According to PBEsol at r²SCAN's lattice, the lanthanum-carbon pair (La_Hf–C_O) in monoclinic HfO2 (defect charge +3, O site with CN = 3, C1 point symmetry) has an average C–O bond length over 2 bonds to the defect C of 1.316 Å.